DFT results

C3Ge4Si (11-20) in P3m1, 8.4 Å film
functional: DFT (PBEsol)
computed energy band gap: 0.00 eV

γ-AgMgSb, germanium replacing antimony, 1 in 8
functional: DFT (PBEsol)
density of states N(E) averaged over approximately EF ± 0.4 eV: 0.159 states/eV per atom